First-principles data

Calculations on N-site F (F(N)) (site 4 of 4) in ordered Hf0.125Zr0.875N (space group C2/m) (site fraction 1/24) with HSE yield a substitutional energy of 0.6 eV. Calculations on neutral antisite Cu on the Si sublattice (Cu(Si)) (site 1 of 4) in La2NiCuSi4 (space group Amm2) (32-atom supercell, referenced to the pure elements) with r2SCAN+rVV10 yield a formation energy E_f of 1.1 eV. Calculations on NbCo (space group P63/mmc) with r²SCAN yield an average volume per atom of 14 A^3/atom. With LDA, we obtain for Ni-site Co (Co(Ni)) (site 1 of 2) in Ni3AgAl4 (space group P4/mmm) (site fraction 1/12) a near-Fermi-level density of states (DOS, window half-width ≈ 0.4 eV) of 0.387 states/eV per atom. Calculations on the (11-20) surface of In4GaTe3Se2 (space group R-3m) (4.2 Å film) with r²SCAN yield a work function φ of 4.7 eV. With MS1, we obtain for Ag substituting for Si (site 2 of 5) in 15R-SiC (space group R3m) (1 in 20) a M_tot per cell of 1.003 μB and a maximum atom-resolved spin moment of 0.158 μB. Calculations on Hf substituting for Ti in TiV5 (space group C2/m) (1 in 4) with optB86b-vdW (remark: doubtful: it includes the strain energy of another functional's geometry) yield a substitutional energy of 0.4 eV. With GGA-PBEsol, we obtain for As-site Si (Si(As)) (site 1 of 2) in ordered AlAs0.6Sb0.4 (space group Cm) (site fraction 1/15) (remark: doubtful) a substitutional energy of 1.6 eV. Calculations on Zn25Cd2 (space group P1) (middle impurity pair) with r2SCAN+D3(BJ)+SOC yield a near-Fermi-level density of states (DOS, window half-width ≈ 0.4 eV) of 0.201 states/eV per atom. With LAK, we obtain for CuHg2GaTe4 (space group I-42m) (remark: doubtful: it includes the strain energy of another functional's geometry) a heat of formation of -0.2 eV atom⁻¹. Calculations on Mn3Fe3Co (space group R3m) with MEAM (force field) (remark: not the ground state) yield a bulk modulus of 162 GPa. With MACE-MPA-0+D3(BJ) (machine-learned potential), we obtain for a 2D sheet of Pt3Sn2SeS9 (space group Cm) (2 ML) a cleaving energy of 0.5 J m-2. Calculations on ordered Hg0.75Zn0.25Se (space group I-42m) with GGA-PBEsol yield an isotropic shear modulus μ (Hill approximation) of 17.13 GPa, an aggregate Young's modulus Y (VRH) of 46.53 GPa, a C11 of 67.46 GPa, a C12 of 48.21 GPa, a C13 of 48.17 GPa and a C33 of 67.18 GPa. With PET-OMAD-S (machine-learned potential), we obtain for Ga2Al2S2TeSe3 (space group P1) a bulk modulus of 30 GPa. With TASK, we obtain for Nb5VMo6Si4 (space group C2) a near-Fermi-level density of states (DOS, window half-width ≈ 0.4 eV) of 0.400 states/eV per atom. Calculations on Pd-site Rh (Rh(Pd)) in B2 PdCu (site fraction 1/16) with r2SCAN+D3(BJ)+SOC (remark: doubtful: the average over energy may be far from the value at the Fermi level itself, and can even change the other way) yield a near-Fermi-level density of states (DOS, window half-width ≈ 0.4 eV) of 1.068 states/eV per atom.